We ran DFT-r2SCAN on an oxygen interstitial defect next to a carbon substitutional in diamond-cubic Ge [Fd-3m] (at the measured lattice, charge 0, Cs symmetry, local vibrational mode: the 5th highest of 5) and found that its mode frequency (harmonic) is 419 cm⁻¹ and its harmonic frequency ω with the defect oxygen atom labeled as ¹⁸O instead of ¹⁶O is 407 cm⁻¹.
We ran rev-vdW-DF2 on solid Fe(C11H23ClGeN2)(CO)4 (C11H23ClGeN2 has SMILES CC(C)[N]1C(C(C)(C)C)=[N+](C(C)C)[Ge-]1[Cl]) (molecular crystal, space group Pbca, 8 formula units per primitive cell) and found that its average Fe-C bond distance is 1.773 Å, its average Fe-Ge bond distance is 2.302 Å, its shortest intermolecular Cl···H distance is 2.76 Å, its shortest intermolecular O···H distance is 2.53 Å, its shortest intermolecular C···C distance is 3.45 Å and its shortest intermolecular Fe···O distance is 4.39 Å.